DFT (PBEsol) predicts that trigonal VHf4C3S2 (space group No. 164) has a formation energy per atom of -1.2 eV atom⁻¹. DFT (r2SCAN) gives anti-Ruddlesden-Popper Ca4Sb2O (space group I4/mmm) a formation energy per atom of -1.9 eV atom⁻¹. r2SCAN+rVV10 predicts that orthorhombic TiAlSe3 (space group No. 36) (remark: the magnetic order is undecided) has a magnetization M of 0.1 Bohr magnetons per atom. DFT (r2SCAN) gives Ti5Fe2GeC5 (space group P4/mmm) a mean atomic volume of 11 Å³ per atom.